DFT results

With PBEsol, we obtain for Sr4PbSnS6 (C2/m) a formation energy per atom of -1.62 eV per atom.
Calculations on FeAu (Pm-3m) with rSCAN (remark: not the ground state; doubtful: it includes the strain energy of another functional's geometry) yield a formation energy per atom of 0.25 eV per atom.
With PET-MAD-S 1.6 (machine-learned potential), we obtain for Mg4Sn3GeN8 (P1) a formation energy per atom of -0.58 eV per atom.
Calculations on Pb8Te3SeH8 (C2/m) with AM05 (remark: doubtful: it includes the strain energy of another functional's geometry) yield a formation energy per atom of 0.06 eV per atom.
Calculations on Cu2HgSnTe4 (Ama2) with HSE06 yield a formation energy per atom of -0.26 eV per atom.
Calculations on Y2InC (P63/mmc) with MS0 yield a formation energy per atom of -0.49 eV per atom.
With PET-OMat-S (machine-learned potential), we obtain for TiPt6Ge6 (P6/mmm) a formation energy per atom of -0.24 eV per atom.
Calculations on Ti2AlC MAX phase with r2SCAN yield a formation energy per atom of -0.83 eV per atom.
Calculations on HfCuSn (P63mc) with PET-OMat-S (machine-learned potential) yield a formation energy per atom of -0.26 eV per atom.
With mBEEF, we obtain for Ti2TaAl3 (Cmmm) a formation energy per atom of -0.39 eV per atom.
Calculations on Au5AsS4 (P-1) with PBEsol yield a formation energy per atom of 0.05 eV per atom.
Calculations on CsKMnCl4Br2 (I-4m2) with PBEsol yield a formation energy per atom of -1.44 eV per atom.
With PBEsol, we obtain for Sn2Hg3Se2Te3 (Imm2) a formation energy per atom of -0.19 eV per atom.
Calculations on PbHg3S3Te (R3m) with MACE-MPA-0 (machine-learned potential) yield a formation energy per atom of -0.14 eV per atom.
Calculations on Sn4SSe2Te (I-4m2) with r2SCAN yield a formation energy per atom of -0.33 eV per atom.
Calculations on Mg2ZnO3 (P-3m1) with AM05 (remark: doubtful: it includes the strain energy of another functional's geometry) yield a formation energy per atom of -2.18 eV per atom.